crystal & system & functional & remark & log10 of the rate constant of crossing the barrier in s⁻¹ (from the adsorbed state, 100 °C) & log10 of the rate constant of crossing the barrier in s⁻¹ (from the adsorbed state, 200 °C) & log10 of the rate constant of crossing the barrier in s⁻¹ (from the adsorbed state, 300 °C) & log10 of the rate constant of crossing the barrier in s⁻¹ (from the adsorbed state, 400 °C) \\
\hline
α-cristobalite SiO2(101) with 4.9 single silanols per nm² & reaction O-Fe(iPr-amd)* + H2S → O-Fe(SH)* + HiPr-amd (co-reactant's ligand exchange; following O-H* + Fe(iPr-amd)2 → O-Fe(iPr-amd)* + HiPr-amd; the grafted Fe is bonded to one O and one OH of the surface; iPr-amd = N,N'-diisopropylacetamidinato), 1.63 nm² cell & transition-state theory on HSE06-D3(BJ)//r2SCAN+rVV10 & r2SCAN+rVV10 missed its lab check on barriers; the products lie above the transition state & 9.8 & 10.4 & 10.7 & 10.9 \\